Calculated properties

Within LDA, MgSiSe3 [Cm] (pressurized to 1.5 GPa) is found to have a calculated E_g (direct) of 0.857 eV.
ordered Hg0.5Zn0.5S [P3m1] (under biaxial strain of +3% in the (11-20) plane, other dimensions fixed) was studied in r2SCAN (remark: doubtful: the gap is so narrow that the bands may be crossed or inverted), where its calculated E_g (direct) equals 0.136 eV.